Calculated properties

At the HSE06 level, a carbon substitutional on lanthanum in amorphous lanthanum-oxygen (40 at.% La and 60 at.% O) (site average) (remark: this method missed its lab check; a learned potential made the glass) shows a vertical defect level above Ev, charge state 0 to +1 of 1.38 eV, a vertical trap depth below the conduction band edge for q = 0 → +1 of 3.42 eV, a vertical defect level above Ev, charge state -1 to 0 of 0.27 eV and a vertical trap depth below the conduction band edge for q = -1 → 0 of 4.48 eV.
According to HSE06, a silver interstitial defect in amorphous tantalum-oxygen (28.6 at.% Ta and 71.4 at.% O) (site average) (remark: this method missed its lab check; a learned potential made the glass) has a vertical defect level above Ev, charge state +2 to +1 of 2.25 eV and a vertical trap depth below the conduction band edge for q = +2 → +1 of 2.63 eV.
According to HSE06, a ruthenium substitutional on aluminum in amorphous aluminum-nitrogen (50 at.% Al and 50 at.% N) (site average) (remark: this method missed its lab check in oxides; a learned potential made the glass) has a vertical defect level above Ev, charge state 0 to +1 of 0.72 eV, a vertical trap depth below the conduction band edge for q = 0 → +1 of 2.80 eV, a vertical defect level above Ev, charge state 0 to -1 of 3.31 eV, a vertical trap depth below the conduction band edge for q = 0 → -1 of 0.21 eV, a vertical defect level above Ev, charge state -1 to 0 of 1.30 eV and a vertical trap depth below the conduction band edge for q = -1 → 0 of 2.22 eV.
According to HSE06, a chromium substitutional on aluminum in amorphous aluminum-hafnium-oxygen (25 at.% Al, 12.5 at.% Hf and 62.5 at.% O) (site average) (remark: this method missed its lab check; a learned potential made the glass) has a vertical defect level above Ev, charge state +3 to +2 of 1.93 eV and a vertical trap depth below the conduction band edge for q = +3 → +2 of 3.76 eV.
At the HSE06 level, Ni on Si's site in amorphous HfSiO4 (mean over sites) (remark: this method missed its lab check; a learned potential made the glass; only 3 of 6 sites gave a value) shows a vertical defect level above Ev, charge state -1 to 0 of 0.32 eV and a vertical trap depth below the conduction band edge for q = -1 → 0 of 5.62 eV.
At the HSE06 level, Ni on Ga's site in amorphous InGaZnO4 (mean over sites) (remark: this method missed its lab check; a learned potential made the glass; only 2 of 6 sites gave a value) shows a vertical defect level above Ev, charge state 0 to +1 of -0.19 eV and a vertical trap depth below the conduction band edge for q = 0 → +1 of 2.93 eV.
According to HSE06, a chlorine substitutional on nitrogen in amorphous silicon-nitrogen-oxygen (36.4 at.% Si, 18.2 at.% N and 45.5 at.% O) (site average) (remark: this method missed its lab check in oxides; a learned potential made the glass; HSE06 spreads holes too much in silica; only 2 of 6 sites gave a value) has a vertical defect level above Ev, charge state +1 to +2 of -0.80 eV, a vertical trap depth below the conduction band edge for q = +1 → +2 of 6.31 eV, a vertical defect level above Ev, charge state +1 to 0 of 3.53 eV and a vertical trap depth below the conduction band edge for q = +1 → 0 of 1.98 eV.
According to HSE06, a hydrogen interstitial defect in amorphous niobium-oxygen (28.6 at.% Nb and 71.4 at.% O) (site average) (remark: this method missed its lab check; a learned potential made the glass; only 2 of 6 sites gave a value) has a vertical defect level above Ev, charge state -1 to 0 of 1.61 eV and a vertical trap depth below the conduction band edge for q = -1 → 0 of 2.78 eV.
At the HSE06 level, a chlorine interstitial defect in amorphous tin-oxygen (33.3 at.% Sn and 66.7 at.% O) (site average) (remark: this method missed its lab check; a learned potential made the glass) shows a vertical defect level above Ev, charge state 0 to +1 of 0.04 eV.
According to HSE06, a silver substitutional on silicon in amorphous silicon-nitrogen-oxygen (40 at.% Si, 40 at.% N and 20 at.% O) (site average) (remark: this method missed its lab check in oxides; a learned potential made the glass; only 2 of 6 sites gave a value) has a vertical defect level above Ev, charge state 0 to -1 of 3.45 eV and a vertical trap depth below the conduction band edge for q = 0 → -1 of 1.25 eV.
At the HSE06 level, the nitrogen vacancy in amorphous hafnium-silicon-nitrogen-oxygen (18.2 at.% Hf, 18.2 at.% Si, 18.2 at.% N and 45.5 at.% O) (site average) (remark: this method missed its lab check in oxides; a learned potential made the glass) shows a vertical defect level above Ev, charge state +3 to +2 of 3.59 eV, a vertical trap depth below the conduction band edge for q = +3 → +2 of 0.87 eV, a vertical defect level above Ev, charge state +2 to +3 of 0.52 eV, a vertical trap depth below the conduction band edge for q = +2 → +3 of 3.87 eV, a vertical defect level above Ev, charge state +2 to +1 of 3.48 eV and a vertical trap depth below the conduction band edge for q = +2 → +1 of 0.91 eV.
At the HSE06 level, Ni on Si's site in amorphous Si3N4 (mean over sites) (remark: this method missed its lab check in oxides; a learned potential made the glass) shows a vertical defect level above Ev, charge state -1 to -2 of 2.41 eV, a vertical trap depth below the conduction band edge for q = -1 → -2 of 1.80 eV, a vertical defect level above Ev, charge state -2 to -1 of 1.00 eV, a vertical trap depth below the conduction band edge for q = -2 → -1 of 3.31 eV, a vertical defect level above Ev, charge state -3 to -2 of 2.51 eV and a vertical trap depth below the conduction band edge for q = -3 → -2 of 1.65 eV.
At the HSE06 level, a carbon interstitial defect in amorphous titanium-oxygen (33.3 at.% Ti and 66.7 at.% O) (site average) (remark: this method missed its lab check; a learned potential made the glass; only 3 of 6 sites gave a value) shows a vertical defect level above Ev, charge state +1 to +2 of 2.51 eV, a vertical trap depth below the conduction band edge for q = +1 → +2 of 1.74 eV, a vertical defect level above Ev, charge state 0 to +1 of 1.83 eV and a vertical trap depth below the conduction band edge for q = 0 → +1 of 2.42 eV.
According to HSE06, a nitrogen substitutional on oxygen in amorphous indium-oxygen (40 at.% In and 60 at.% O) (site average) (remark: this method missed its lab check; a learned potential made the glass; often inside a band) has a vertical defect level above Ev, charge state 0 to -1 of 2.65 eV and a vertical trap depth below the conduction band edge for q = 0 → -1 of -0.55 eV.
At the HSE06 level, the nitrogen vacancy in amorphous aluminum-nitrogen-oxygen (42.9 at.% Al, 14.3 at.% N and 42.9 at.% O) (site average) (remark: this method missed its lab check in oxides; a learned potential made the glass; only 1 of 6 sites gave a value) shows a vertical defect level above Ev, charge state +1 to 0 of 4.78 eV and a vertical trap depth below the conduction band edge for q = +1 → 0 of -0.26 eV.
At the HSE06 level, a manganese substitutional on tin in amorphous zinc-tin-oxygen (20 at.% Zn, 20 at.% Sn and 60 at.% O) (site average) (remark: this method missed its lab check; a learned potential made the glass; only 1 of 6 sites gave a value) shows a vertical defect level above Ev, charge state 0 to +1 of -0.28 eV and a vertical trap depth below the conduction band edge for q = 0 → +1 of 2.72 eV.